We ran r²SCAN on a defect pair of a N-for-O substitution and a Cl-for-O substitution (N_O–Cl_O) in β-Ga₂O₃ [No. 12] and found that its relative energy of the most stable configuration found at 4.01 Å separation (q = 0, closest pair set to zero) is 0.23 eV and its relative energy of the most stable configuration found at 4.41 Å separation (q = 0, closest pair set to zero) is 0.40 eV.
We ran r²SCAN on the (001) facet of tetragonal MnTa₅ [No. 123] (outermost layer Ta, subsurface Ta and Ta and, on the other side, outermost layer Ta, subsurface Ta and Mn) and found that its average surface energy of the two slab faces is 3.05 J/m^2 and its mean surface stress (fxx + fyy)/2 (tension positive) is 4.2 N/m.
When a N-for-O substitution (N_O) in monoclinic BClO₇Tm₄ [No. 14] (Wyckoff position 4e at (0.27, 0.11, 0.96)) is calculated with r2SCAN with HSE06 band edges (remark: 4f levels left out), the (−/0) thermodynamic transition level above the valence band edge is 2.43 eV and the (−/0) thermodynamic transition level below the conduction band edge is 4.11 eV.
When a Sb-for-Sn substitution (Sb_Sn) in 2H-S₂Sn is calculated with HSE, the luminescence band width at 300 K for capture of a hole by the defect with charge 0 is 0.40 eV.
We ran r²SCAN on the (102̄) facet of monoclinic Ge₄Lu₆O₁₇ [No. 13] (outermost layer O, subsurface half a plane of O and Lu, from the bulk band edges) and found that its ionisation energy is 7.0 eV.
We ran r2SCAN with HSE06 band edges on a La-for-Ca substitution (La_Ca) in monoclinic Ca₆K₂O₁₅Si₄ [No. 13] (4g site at (0.49, 0.23, 0.42), under growth conditions most favorable to the defect) (remark: further charges may be stable) and found that its formation energy (EF = Eg/2) is -0.57 eV.
When the (100) facet of cubic HgTe [No. 216] (outermost layer half a plane of Hg, subsurface Te) is calculated with r2SCAN+rVV10, the mean tensile surface stress (τ11 + τ22)/2 is 0.4 N/m.
When the (110) facet of orthorhombic Fe₂Mg₃O₇ [No. 36] (outermost layer O, subsurface Mg and O, from the bulk band edges) is calculated with HSE, the electron affinity is 5.3 eV.
We ran r2SCAN+rVV10 on rhombohedral In₃Se₃Te [No. 148] and found that its E_f is -0.5 eV atom⁻¹.
When the (10-1) surface of C4H6O7Sr [P21] (ending in H (out of CH) over 2 O, H, H, O, C, C (out of CH) and H, from the bulk band edges) is calculated with r2SCAN+rVV10, the ionisation energy is 7.3 eV.
When a Mg-for-Cu substitution (Mg_Cu) in orthorhombic Cu₃PS₄ [No. 31] (2a site (0, 0.15, 0), most favorable growth conditions for the defect) is calculated with r2SCAN with HSE06 band edges (remark: further charges may be stable), the formation energy E_f of the defect with charge +1 for a Fermi level at the top of the valence band is 0.13 eV, the formation energy E_f of the defect with charge 0 for a Fermi level at the top of the valence band is 2.10 eV and the formation energy E_f of the defect with charge -1 for a Fermi level at the top of the valence band is 3.87 eV.
When an Al antisite on the N site (Al_N) in monoclinic ordered Sc₀.₂₅Al₀.₇₅N [No. 8] (2a site at (0.3, 0, 0.29)) is calculated with HSE (remark: further charges may be stable), the (0/4+) thermodynamic transition level above the valence band edge is 2.95 eV, the (0/4+) thermodynamic transition level below the conduction band edge is 2.07 eV, the (−/0) thermodynamic transition level above the valence band edge is 3.36 eV, the (−/0) thermodynamic transition level below the conduction band edge is 1.67 eV, the (2−/−) thermodynamic transition level above the valence band edge is 3.96 eV and the (2−/−) thermodynamic transition level below the conduction band edge is 1.06 eV.